First-principles data

CaPt₃Si₂ (No. 12)
functional: r2SCAN meta-GGA
occupation n_5d per Pt atom: 9.0
centre of gravity of the occupied Pt 5d states with respect to the Fermi energy: -4.12 eV
occupation n_3p per Si atom: 3.0
centre of gravity of the occupied Si 3p states with respect to the Fermi energy: -4.32 eV

Y3SeO7 (C2221)
functional: HSE06 hybrid DFT
calculated electronic band gap: 0.00 eV

YCr₆Ge₆ (No. 38)
functional: r2SCAN meta-GGA
logarithmic derivative of the magnetic moment with respect to volume: 1.60
inverse volume compressibility: 78.1 GPa

KSi₂P₃ (No. 15)
functional: r2SCAN meta-GGA
Bader volume averaged over K sites: 21.9 Å³
Bader volume averaged over Si sites: 8.8 Å³
Bader volume averaged over P sites: 32.0 Å³

C₇H₈Cl₃N (No. 14)
functional: r2SCAN+rVV10 shifted to the HSE06 gap
threshold energy for direct absorption of 1 per micrometer: 3.98 eV
calculated absorption onset energy minus bandgap: 0.07 eV
threshold energy for direct absorption of 10 per micrometer: 4.04 eV
coefficient of direct absorption for 589 nm light: 0.00 per μm
ideal PCE at 0.5 μm absorber thickness (direct transitions only): 0.0 %

K₃Sm(PO₄)₂ (No. 11)
functional: r2SCAN shifted to the HSE06 gap
remark: 4f levels left out
threshold energy for direct absorption of 1 per micrometer: 7.16 eV
calculated absorption onset energy minus bandgap: 0.32 eV
threshold energy for direct absorption of 10 per micrometer: 7.51 eV
coefficient of direct absorption for 589 nm light: 0.00 per μm
ideal PCE at 0.5 μm absorber thickness (direct transitions only): 0.0 %

Sc2ZrCo (Pnma)
functional: r2SCAN meta-GGA
dNN(Zr–Co): 2.41 Å
dNN(Sc–Co): 2.57 Å

GeNb₃O₆ (No. 193)
functional: r2SCAN meta-GGA
L*: 61
a* value: 0.00
CIELAB b*: -7
C* value in CIELAB color space: 7